First-principles data

Q: What does r2SCAN meta-GGA give for the point defect Al_i in ordered ZnSe0.25S0.75 (space group P-43m) (an ordered alloy)?
A: The Q_Bader(Al), q = +3 is 2.38 e and the Q_Bader(Al), q = -1 is 1.72 e.

Task: estimate the r2SCAN+rVV10 result for a top Al atom (originally bonded to 3 F and 3 O) carrying 2 OiPr (the surface has 2 F fewer) on fluorinated α-Al2O3 (0001) surface with an F coverage of 10.2 nm⁻² (in a rebuilt form of the surface, 1.37 nm² cell) (remark: the surface has many rebuilt forms, and lower ones may exist).
Answer: Bader charge on Al 2.60 e, net Bader charge of all ligands -1.65 e, Δz(Al), outward positive 0.08 Å, shortest bond distance from the Al atom to the surface 1.75 Å and number of remaining Al–surface bonds 4